We ran DFT-r2SCAN on an O vacancy near the interface of SiO2 on GaN(1-100) (0.7 Å into the amorphous SiO2 from interface 1) (remark: one site in one model; one charge is only metastable; the same calculation in HSE06 missed its lab check) and found that its +2/+1 CTL relative to the GaN VBM is -0.25 eV.
We ran DFT-HSE06 on a near-interface interstitial H atom in the pseudomorphic Al0.5Ga0.5N-on-GaN(0001) stack (0.1 Å into the Al0.5Ga0.5N from interface 2, the N face, (000-1), of GaN against Al0.5Ga0.5N, bonded to 1 Ga + 1 N at charge +1, bonded to 2 Al + 1 Ga at charge -1) (remark: one site in one model; a metastable level; this method missed its lab check) and found that its 0/-1 CTL relative to the GaN VBM is 1.78 eV, its EC − Et (0/-1, GaN) is 1.43 eV, its 0/-1 CTL relative to the Al0.5Ga0.5N VBM is 2.12 eV and its EC − Et (0/-1, Al0.5Ga0.5N) is 2.03 eV.
When O_i near the Al2O3/GaN(0001) interface (5.9 Å into the GaN from interface 1, the Ga face, (0001), of GaN against Al2O3, bonded to 4 Ga at charge +2, bonded to 3 Ga + 1 N at charge 0) is calculated with TASK (remark: one site in one model; includes a wider rearrangement of the stack; the defect moves or rebonds away from this site; the same calculation in HSE06 missed its lab check), the +2/+1 CTL relative to the GaN VBM is 1.22 eV and the +1/0 CTL relative to the GaN VBM is 1.12 eV.
We ran HISS on Si on Ga's site with added H near the interface of Si3N4 on the polar faces of GaN (0.8 Å into the GaN from interface 1, the Ga face, (0001), of GaN against Si3N4) (remark: one site in one model; its depth differs with its charge; the same calculation in HSE06 missed its lab check) and found that its +2/0 CTL relative to the GaN VBM is 3.16 eV.
We ran DFT-r2SCAN on oxygen vacancy near the HfO2/GaN(0001) interface (1.5 Å deep in a-HfO2 on N-face GaN (000-1), interface 2, 3 Hf neighbours) (remark: one site in one model; one charge is only metastable; the glass itself may hold the carrier; the same calculation in HSE06 missed its lab check) and found that its -1/-2 CTL relative to the GaN VBM is 3.28 eV.
When gallium vacancy in the vicinity of the interface between a pseudomorphic Al0.25Ga0.75N layer and GaN(0001) (4.2 Å into the Al0.25Ga0.75N from interface 1, the Ga face, (0001), of GaN against Al0.25Ga0.75N) is calculated with TASK (remark: one site in one model; the same calculation in HSE06 missed its lab check), the 0/-1 CTL relative to the GaN VBM is 0.88 eV, the -1/-2 CTL relative to the GaN VBM is 1.27 eV and the -2/-3 CTL relative to the GaN VBM is 1.68 eV.